First-principles data

Compound & System & Functional & Remark & Result \\
\hline
(0001) surface of LaF3 & reaction La* + 3 F* + H(Me2amd)(g) → La vacancy + LaF2(Me2amd)(g) + HF(g) (Me2amd = N,N'-dimethylacetamidinate) at a top La atom (originally bonded to 9 F), A = 1.33 nm² per surface cell & ωB97M-V//r2SCAN+rVV10 & r2SCAN+rVV10 missed its lab check on which materials etch & overall reaction energy per atom removed 6.85 eV \\
gaseous Ru(O2CH)2⁻ & doublet, anion of: bis(formato)ruthenium & ωB97X-D3(BJ) & a ground state's spin is unsure & zero-point energy 1.280 eV \\
Hf0.5Zr0.5O2 in the tetragonal P42/nmc structure with La replacing 12.5% of the cations, charge-balanced by vacancies on 3.12% of the O sites & lattice-matched to the polar phase's (111) plane under 0% biaxial strain, own minimum-energy orientation, cation disorder from a single Hf14Zr14La4O62 SQS & r2SCAN+rVV10 & the tetragonal cell is distorted, and is tetragonal only on average & volume per cation site 34.61 Å³; mean in-plane stress (positive if tensile) 0.7 GPa \\
breaking of the Si–C bond in Si(OH)3-CH2SiH3 (model cluster for SiC or SiCO) by aqueous HF & microsolvated by 3 additional H2O, c(etchant) = 1 mol/L, dissociative path & r2SCAN-D4/SMD//B3LYP-D4 & this method missed its lab check & Gibbs energy barrier at 25 °C (largest rise from the reactants or any minimum reached first) 137.4 kJ/mol; log10 of the Eyring rate per bond in s⁻¹ (25 °C, 1 mol/L of etchant) -11.3 \\